First-principles data

Q: What does r²SCAN + SOC give for Cu3Ga8Lu3 (space group Immm, no. 71) (r²SCAN geometry, a < b < c setting)?
A: The ballistic conductance per area (across the (001) plane) is 0.232 ×10¹⁵ S/m², the ballistic conductance per area (across the (100) plane) is 0.315 ×10¹⁵ S/m², the ballistic conductance per area (across the (010) plane) is 0.322 ×10¹⁵ S/m², the ballistic conductance per area (across the (110) plane) is 0.313 ×10¹⁵ S/m², the ballistic conductance per area (across the (101) plane) is 0.308 ×10¹⁵ S/m² and the ballistic conductance per area (across the (011) plane) is 0.314 ×10¹⁵ S/m².

Q: What does DFT (r2SCAN) give for an O atom (bonded to 3 In and 1 Zn; 2.86 Å from the defect) at an O vacancy holding one H (charge -1; as H on metal; the missing O was bonded to 2 In and 1 Ga; nearest metals Ga at 1.7 Å, In at 2.6 Å, Ga at 3.2 Å, Zn at 3.3 Å and In at 3.5 Å) in reduced-density amorphous InGaZnO4 (ρ = 4.75 g cm⁻³) (remark: not checked against measurements; a learned potential made the glass; it may ionize in a larger cell; metals trap two of the electrons, and in HSE06 such forms are almost never as stable as charge +1; without the cell's charged background, about 0.2 eV higher per unit of positive charge; with the core hole its sign may differ)?
A: The initial-state O 1s binding-energy shift (relative to its element's mean in the defect-free film) is 0.24 eV and the initial-state O 1s binding-energy shift (relative to the same atom without the defect) is 0.19 eV.

Task: estimate the transition-state theory on HSE06-D3(BJ)//r²SCAN+rVV10 result for Mo(CO)6 adsorbed on a full inhibitor layer of benzotriazole (bound by benzotriazole + OH* → C6H4N3* + H2O; 2.1 per nm²), less one molecule per cell, on amorphous SiO2 with 4.1 OH per 100 Å² of surface (10 Pa gas pressure, 1.45 nm² cell) (remark: not checked against measurements; one patch of a glass that a learned potential made; the reference layer relaxed to a lower form; the slab has a lower form; with estimated vibrations).
Answer: log10 of the equilibrium fractional coverage by the intact molecule, ignoring reactions (250 °C) -7.0

Q: What does TASK give for near-interfacial oxygen vacancy in the Si2N2O/Si(001) system (interface 2, depth 0.5 Å into a-Si2N2O, 2 silicon neighbors) (remark: one site in one model; shallow levels aren't counted)?
A: The stable charge across the gap of Si is 0.00 e.

Q: What does ωB97M-V//ωB97X-D3(BJ) give for the dissociation of VI⁻ into V and I⁻ in the gas phase (remark: not checked against measurements; a ground state's spin is unsure)?
A: The dissociation energy at 0 K is 1.25 eV.

Q: What does ωB97M-V//r²SCAN+rVV10 give for the reaction O-H* + SiMe3(NMe2) → O-SiMe3* + HNMe2 (first ligand exchange) on hydroxylated α-Al2O3(0001), with 5.1 terminal OH and 5.1 bridging OH per nm² (1.37 nm² cell) (remark: r2SCAN+rVV10 missed its lab check on barriers)?
A: The activation barrier (from the adsorbed state) is 0.79 eV, the transition-state energy (relative to the separated reactants) is 0.12 eV and the reverse barrier (from the adsorbed products) is 1.43 eV.

Task: estimate the r²SCAN+rVV10 result for Si(nPr)(OMe)3 adsorbed on Mo(110), with half a layer of O in threefold hollows (2×1) (molecularly adsorbed at 0.55 per nm²).
Answer: net Bader charge on the adsorbate 0.07 e and work function change on adsorption -0.95 eV

Q: What does HSE06 on r²SCAN geometries give for an In atom (with a share of the trapped electrons; neighbours O at 2.17, 2.19, 2.20 and 2.42 Å; nearest metal Ga at 3.16 Å; 1.92 Å from the defect) at an O vacancy (charge 0; the missing O was bonded to 1 In, 1 Ga and 1 Zn; nearest metals In at 1.9 Å, Zn at 2.0 Å, Ga at 2.0 Å, Zn at 3.2 Å and Zn at 3.3 Å) in amorphous phase of In-Ga-Zn-O with 1:1:4 cation stoichiometry (remark: such values missed their lab check, which had only other elements; a learned potential made the glass; it may ionize in a larger cell; the sign means little, as η is near 1)?
A: The quadrupole coupling C_Q of ¹¹⁵In is -159 MHz and the field-gradient asymmetry η is 0.87.

Task: estimate the DFT (r2SCAN) result for interstitial H in cubic O3Sc2 (charge state +1).
Answer: Bader charge of O (one atom 1.0 Å from the defect's centre) -1.43 e, Bader charge of O (one atom 1.7 Å from the defect's centre) -1.40 e, Bader charge of Sc (one atom 2.1 Å from the defect's centre) 2.05 e, Bader charge of Sc (mean over 2 atoms 2.5 Å from the defect's centre) 2.07 e, Bader charge of O (mean over 2 atoms 2.6 Å from the defect's centre) -1.38 e and Bader charge of O (one atom 2.8 Å from the defect's centre) -1.39 e

Task: estimate the r²SCAN-D4//ωB97X-D3(BJ) result for the gas-phase EI fragmentation pathway Pt(CO)4 + e⁻ → [Pt(CO)3]⁺ + CO + 2e⁻ (remark: not checked against measurements).
Answer: thermochemical threshold energy at 0 K 9.53 eV

Task: estimate the DD-r²SCAN result for interstitial H adjacent to a substitutional Pt dopant in diamond cubic Si (net spin moment: 0 μB for charge +1, 1 μB for charge 0) (remark: such values missed their lab check).
Answer: emission width at 0 K (electron capture at charge +1) 0.08 eV and emission width at 0 K (hole capture at charge 0) 0.05 eV

Q: What does r²SCAN+rVV10 give for wurtzite GaN with Gd on 8.33% of the cation sites ((0001) film at +1% biaxial strain, one quasi-random Ga44Gd4N48 cell) (remark: this method missed its lab check)?
A: The optical permittivity perpendicular to c is 5.73 and the optical permittivity along c is 5.80.